Si2H6 adsorbed on Mo(110) with an F precoverage of 7.1 nm⁻², 1.12 nm² cell by rev-vdW-DF2 (remark: the layer rearranges into a higher form than its reference, and a lower one may exist; an adsorbate has partly split; an adsorbed state may be short-lived; it may split as it lands) → net Bader charge on the adsorbate -0.58 e, work function change on adsorption -0.29 eV, highest harmonic wavenumber of the adsorbate 2151 cm-1
dissociation of SiFBr2 into SiFBr and Br in the gas phase by r²SCAN-D4//ωB97X-D3(BJ) (remark: not checked against measurements) → bond dissociation energy at 0 K 2.42 eV
4H-carborundum in No. 186, pair made of fluorine substituting for carbon and a silicon vacancy, 4H polytype, charge -2, spin 1/2, on the hexagonal site of Si and the quasi-cubic site of C, about C1 symmetry, nucleus: Si with 4 C at 1.83 to 1.92 Å, 1.83 Å from the atom with the most spin by HSE06 → net spin on the atom (in its Voronoi cell) 0.010 electrons, net s spin on the atom (in its PAW sphere) -0.004 electrons, net p spin on the atom (in its PAW sphere) -0.008 electrons, net d spin on the atom (in its PAW sphere) 0.011 electrons
single Cu adatom at a close-packed step on Cu(100) with Ge in every other edge site by transition-state theory on r²SCAN+rVV10 (remark: this method missed its lab check on barriers; the added element's arrangement is assumed) → rate per path of hopping along the step's foot (25 °C) 830000 s⁻¹, rate per path of hopping along the step's foot (100 °C) 1.8e+07 s⁻¹, rate per path of hopping along the step's foot (250 °C) 6e+08 s⁻¹, rate per path of hopping along the step's foot (400 °C) 4.2e+09 s⁻¹